formula; space group; functional; effective mass of electrons [m₀]
CaCl₆Na₂Pb; R3; DFT-LDA; 1.47
O₆Pb₃Si; R3̄; GGA-PBEsol; 2.00
HfO₄Pt; I4₁md; r2SCAN meta-GGA; 1.03
Na₂O₄SiSr; I4̄2m; OFR2; 0.42
Rb3AuI2; I4/mmm; MS1; 0.64
Cd₂Mg₂SeTe₅Zn₂; Pm; r2SCAN meta-GGA; 0.14
O₆Ra₂SrW; C2/m; GGA-PBEsol; 0.70
AlGaPoS₄; I4̄; r2SCAN+D3(BJ); 0.46
ordered Mg₀.₂Hg₀.₄Zn₀.₄Se; I4̄m2; GGA-PBEsol; 0.04
B₇N₅P₂; I4̄m2; GGA-PBEsol; 0.81
PbZnSe2; R3m; DFT-LDA; 0.21
AsKSn; R3m; r2SCAN meta-GGA; 0.10